DFT results

PBEsol run on H/Si(001)-(2×1) (fully covered apart from the reacting sites), band of the bend of SiH bonded to three Si (the higher in wavenumber of 2 such; one mode per cell) at the reacting site after the step BH3(g) → BH2* + H* (at neighbouring atoms of two dimers in one row (bare Si and bare Si)), slab model with a cell area of 2.4 nm² (remark: not checked against measurements; the product may have lower forms; rough, from few k-points) finished: infrared intensity (per cell, summed over both in-plane directions) = 540 km/mol
rev-vdW-DF2 run on low-cristobalite SiO₂(101) (single-silanol coverage: 4.9 nm⁻²), band of the symmetric N-C stretch of CH3 bonded to N (2 modes per cell) at the reacting site before the step O-Hf(C5H5)(NMe2)2* → O-HfH(C5H5)(NMe2)* + MeN=CH2 (earlier: HfCp(NMe2)3 binds at O-H and loses NMe2 as HNMe2), slab model with a cell area of 1.6 nm² (remark: not checked against measurements) finished: infrared intensity (per cell, field normal to the surface) = 21 km/mol
PBEsol run on (0001)-oriented β-Si₃N₄ with 6.0 NH₂ and 6.0 NH surface species per nm², band of the Si-N stretch of NH2 bonded to Si (mixed with the antisymmetric Si-N stretch of NH bonded to two Si; 3 modes per cell) at the reacting site after the step N-H* + N-Hf(NH2)3* → (N)2Hf(NH2)2* + NH3 (earlier: HfCl4 binds at N-H and loses Cl as HCl, then NH3 replaces the grafted group's Cl with NH2, releasing HCl (three times)), slab model with a cell area of 1.5 nm² (remark: not checked against measurements; the product may have lower forms; less sure, as it couples to atoms that were held) finished: infrared intensity (per cell, field normal to the surface) = 16 km/mol
rev-vdW-DF2 run on amorphous InGaZnO₄ surface with 6.9 OH groups per nm², band of the bend of OH bonded to two Zn (mixed with the bend of OH bonded to Ga; bend of OH bonded to Al and Zn; the higher in wavenumber of 2 such; one mode per cell) at the reacting site after the step O-AlCl2* + H2O → O-AlCl(OH)* + HCl (earlier: AlCl3 monomer binds at O-H and loses Cl as HCl), slab model with a cell area of 1.2 nm² (remark: not checked against measurements; one small patch, and a learned potential made the glass; the product may have lower forms) finished: infrared intensity (per cell, field normal to the surface) = 7.5 km/mol
r²SCAN+rVV10 run on amorphous HfO₂ surface with 6.7 OH groups per nm², band of the Hf-Cl stretch of Cl bonded to Hf (mixed with the antisymmetric Hf-O stretch of OH bonded to two Hf; the higher in wavenumber of 2 such; one mode per cell) at the reacting site after the step O-HfCl3* + H2O → O-HfCl2(OH)* + HCl (earlier: HfCl4 binds at O-H and loses Cl as HCl), slab model with a cell area of 1.2 nm² (remark: not checked against measurements; one small patch, and a learned potential made the glass; the product may have lower forms; less sure, as it couples to atoms that were held) finished: infrared intensity (per cell, field normal to the surface) = 20 km/mol